Simulation summary

ωB97M-V//r2SCAN+rVV10 run on (01-12) facet of InF₃, reaction In* + F* + SiH4(g) → InH* + SiH3F(g) at a top In atom (originally bonded to 6 F), 1.17 nm² cell (remark: not checked against measurements; a state may be metastable) finished: reaction energy of ligand uptake = 0.16 eV
r2SCAN+rVV10//rev-vdW-DF2 run on elementary step TiI* → Ti* + I* on the Si-terminated (111) surface of C54-TiSi₂ (remark: the same calculation in rev-vdW-DF2 missed its lab check) finished: E_TS − E_IS, with the adsorbed reactant as initial state = 0.83 eV
HSE06 ΔSCF on r2SCAN geometries run on a-GaZnO (Ga:Zn = 2:1), Ga atom (with a share of the trapped electrons; neighbours O at 1.86, 1.94 and 1.95 Å; nearest metal Ga at 2.53 Å; 1.42 Å from the defect) at an O vacancy holding one H (charge -1; as H on metal; the missing O was bonded to 3 Ga; nearest metals Ga at 1.4 Å, Ga at 1.6 Å, Ga at 2.2 Å, Ga at 3.4 Å and Zn at 3.4 Å) (remark: not checked against measurements; a learned potential made the glass; metals trap two of the electrons, and in HSE06 such forms are almost never as stable as charge +1; without the cell's charged background, about 0.2 eV higher per unit of positive charge) finished: Ga 2p binding energy relative to the average for gallium in the defect-free film = -0.53 eV
r2SCAN+rVV10 run on EtSH adsorbed on bare monoclinic ZrO2(-111), coverage 0.75 per nm², intact finished: deformation energy of the surface = 0.16 eV, adsorbate deformation energy = 0.05 eV, interaction energy of the strained adsorbate and surface in the distortion/interaction analysis = -1.31 eV, nonlocal vdW term of the adsorption energy = -0.33 eV